DFT results

ZrPdPtSiGe [C222] (1 + 1 superlattice) was studied in LDA, where its density of states within about 0.4 eV of the Fermi level equals 0.558 states/eV per atom.
Within PET-OMAD-S+D3(BJ) (machine-learned potential), CsKRbAu3As2 [R-3m, #166] (m/n superlattice, m = 2, n = 2) is found to have a shear modulus (Hill average) of 12.79 GPa, a Young's modulus (Hill average) of 33.81 GPa, an elastic constant C11 of 48.44 GPa, an elastic constant C12 of 18.65 GPa, an elastic constant C13 of 22.97 GPa and an elastic constant C33 of 60.65 GPa.
TiGaRuIr [F-43m] (1 + 1 superlattice) was studied in GGA-PBEsol, where its calculated band gap equals 0.00 eV.
HfV3 [P4/nmm] was studied in GGA-PBEsol, where its volume equals 15.0 Å³/atom.